DFT results

* am-InGaZnO4, O atom (bonded to 2 In and 2 Ga; 3.83 Å from the defect) at interstitial H (charge -1; as H on metal; nearest metals Ga at 1.8 Å, In at 1.9 Å, Ga at 2.7 Å, Zn at 3.0 Å and In at 3.1 Å): r2SCAN meta-GGA (remark: not checked against measurements; a learned potential made the glass; usually not the lowest form at this charge; without the cell's charged background, about 0.2 eV higher per unit of positive charge; with the core hole its sign may differ) initial-state O 1s core-level binding energy shift relative to the O average in the defect-free film -0.39 eV, initial-state ΔBE(O 1s) vs. the same atom without the defect -0.29 eV